We ran r2SCAN+U on the (010) surface of CuMnVO4 (Cmcm) (ending in half a plane of O over Cu, V, 2 O, 2 Mn, 2 O, V, Cu and 4 O, from the bulk band edges) and found that its electron affinity (EA) is 4.41 eV.
When Ca2CuGe2 (C2/m, #12) is calculated with r2SCAN, the formation energy per atom is -0.61 eV atom⁻¹.
We ran r2SCAN on the (100) Ru2CrSn surface (Fm-3m, #225) (outermost layer a half layer of Ru, subsurface CrSn) and found that its azimuthally averaged tensile surface stress is 2.2 N/m.
We ran r2SCAN with HSE06 band edges on Co on Ta's site in Sr2CoTaO6 (Fm-3m) (in the growth that favours it most) (remark: further charges may be stable) and found that its charge-state 0 formation energy (EF at the VB maximum) is 2.42 eV, its charge-state -1 formation energy (EF at the VB maximum) is 3.03 eV, its charge-state -2 formation energy (EF at the VB maximum) is 5.15 eV and its charge-state -3 formation energy (EF at the VB maximum) is 8.01 eV.